With r2SCAN+rVV10, we obtain for Li2HgPb (Fm-3m) a density of 9.13 g/cm³, a cohesive energy of 2.10 eV/atom and a states at Fermi level of 0.309 per eV per atom.

Calculations on ordered Hg0.25Zn0.75Te (Pmn2_1) with r²SCAN yield a density of 6.25 g/cm³, an energy above competing phases of 10 meV/atom and a cohesive energy of 2.21 eV/atom.

With r2SCAN+rVV10, we obtain for Sc3Bi2Te (P63/mmc) a density of 7.15 g/cm³, an energy above competing phases of 8 meV/atom, a cohesive energy of 4.41 eV/atom and a states at Fermi level of 0.49 per eV per atom.

Calculations on Zr2CdN (P6_3/mmc) with r²SCAN yield a density of 7.31 g/cm³, an energy above competing phases of -2 meV/atom, a cohesive energy of 5.39 eV/atom and a states at Fermi level of 0.37 per eV per atom.

With r²SCAN, we obtain for Fe7Co2 (P-3m1) a density of 8.22 g/cm³, an energy above competing phases of 11 meV/atom, a cohesive energy of 4.78 eV/atom and a states at Fermi level of 0.33 per eV per atom.

Calculations on Ba2Ag3Hg2 (Cmcm) with r²SCAN yield a density of 8.23 g/cm³, an energy above competing phases of 28 meV/atom, a cohesive energy of 2.30 eV/atom and a states at Fermi level of 0.50 per eV per atom.

Calculations on SrDy2O4 (Pnma) with r²SCAN yield a density of 7.75 g/cm³ and an energy above competing phases of -10 meV/atom.

With r2SCAN+U, we obtain for Gd3CuO6 (P-1) a density of 7.84 g/cm³ and an energy above competing phases of 27 meV/atom.

With r²SCAN, we obtain for BaBe2N2 (I4/mcm) a density of 4.53 g/cm³, an energy above competing phases of -109 meV/atom and a cohesive energy of 4.99 eV/atom.

With r²SCAN, we obtain for FeAl3 (iron trialuminide) (P4_2/mnm) a density of 3.73 g/cm³, an energy above competing phases of 19 meV/atom and a cohesive energy of 4.07 eV/atom. As measured, FeAl3 (C2/m) has a density of 3.89 g/cm³.

Calculations on Ti4AlN2 (Cmcm) with r²SCAN yield a density of 4.67 g/cm³, an energy above competing phases of 73 meV/atom, a cohesive energy of 5.85 eV/atom and a states at Fermi level of 0.46 per eV per atom.

With r²SCAN, we obtain for defect chalcopyrite mercury gallium telluride (I-4) a density of 6.16 g/cm³, an energy above competing phases of -20 meV/atom and a cohesive energy of 2.54 eV/atom. In experiments on HgGa2Te4 (I-4), the density is 6.42 g/cm³ (direct experimental density, not x-ray).

Calculations on Tb2CI2 (P-3m1) with optB86b-vdW yield a density of 7.19 g/cm³ and an energy above competing phases of 28 meV/atom.

With r²SCAN, we obtain for CsCl-type TiTc a density of 8.20 g/cm³, an energy above competing phases of -48 meV/atom, a cohesive energy of 6.00 eV/atom and a states at Fermi level of 0.79 per eV per atom.

Calculations on ZrMo2O8 (zirconium molybdate) (C2/m) with r2SCAN+rVV10 yield a density of 4.35 g/cm³, an energy above competing phases of 27 meV/atom and a cohesive energy of 6.22 eV/atom. Experiment gives ZrMo2O8 (monoclinic, C2/c) a density of 4.771 g/cm³ (powder, X-ray density, X-ray diffraction).

Calculations on Mg3Ir2In2 (R-3m) with r²SCAN yield a density of 8.71 g/cm³, an energy above competing phases of 19 meV/atom, a cohesive energy of 3.83 eV/atom and a states at Fermi level of 0.42 per eV per atom.

Calculations on Sn2SeBr2 (R-3m) with r2SCAN+rVV10 yield a density of 5.10 g/cm³, an energy above competing phases of 61 meV/atom and a cohesive energy of 3.12 eV/atom.

With r²SCAN, we obtain for Hf3GeO8 (P-43m) a density of 9.57 g/cm³, an energy above competing phases of 13 meV/atom and a cohesive energy of 7.11 eV/atom.

Calculations on Ca2GaGeN (P2_1/m) with r2SCAN+rVV10 yield a density of 3.94 g/cm³, an energy above competing phases of -20 meV/atom and a cohesive energy of 4.14 eV/atom.

Calculations on K2AsTe3 (P2_1/c) with r2SCAN+rVV10 yield a density of 3.95 g/cm³, an energy above competing phases of 46 meV/atom and a cohesive energy of 2.74 eV/atom.

Calculations on V8Rh (R-3) with r²SCAN yield a density of 7.14 g/cm³, an energy above competing phases of 2 meV/atom, a cohesive energy of 4.95 eV/atom and a states at Fermi level of 1.09 per eV per atom.

Calculations on In2GaAs3 (I-4m2) with r2SCAN+rVV10 yield a density of 5.54 g/cm³, an energy above competing phases of 21 meV/atom and a cohesive energy of 3.28 eV/atom.

Calculations on Rb2Sn2O3 (R-3m) with r2SCAN+rVV10 yield a density of 4.78 g/cm³, an energy above competing phases of -53 meV/atom and a cohesive energy of 4.07 eV/atom.

With rev-vdW-DF2, we obtain for CH2ClF (HCFC-31) (P2_1) a density of 1.70 g/cm³ and an energy above competing phases of 226 meV/atom.

With r2SCAN+U, we obtain for V4O5F7 (P1) a density of 3.51 g/cm³ and an energy above competing phases of 3 meV/atom.

Calculations on Hf2ZrC2 (C2/m) with r²SCAN yield a density of 10.32 g/cm³, an energy above competing phases of -2 meV/atom, a cohesive energy of 7.64 eV/atom and a states at Fermi level of 0.35 per eV per atom.

With r²SCAN, we obtain for β-SrCN2 (R-3m) a density of 3.08 g/cm³, an energy above competing phases of -415 meV/atom and a cohesive energy of 5.73 eV/atom.

Calculations on MnPt8 (I4/mmm) with r²SCAN yield a density of 19.69 g/cm³, an energy above competing phases of -3 meV/atom, a cohesive energy of 5.65 eV/atom and a states at Fermi level of 0.87 per eV per atom.

Calculations on CaAsP2 (P-1) with HSE yield a density of 3.47 g/cm³ and an energy above competing phases of 39 meV/atom.

Calculations on Ba6Ni5O15 (R32) with r²SCAN yield a density of 6.22 g/cm³, an energy above competing phases of 11 meV/atom and a cohesive energy of 5.03 eV/atom.

Calculations on SrBiMnFeO6 (R3) with r2SCAN+U yield a density of 7.15 g/cm³ and an energy above competing phases of 8 meV/atom.

Calculations on SrGa2Te4 (Cccm) with r2SCAN+rVV10 yield a density of 5.33 g/cm³, an energy above competing phases of -20 meV/atom and a cohesive energy of 3.45 eV/atom.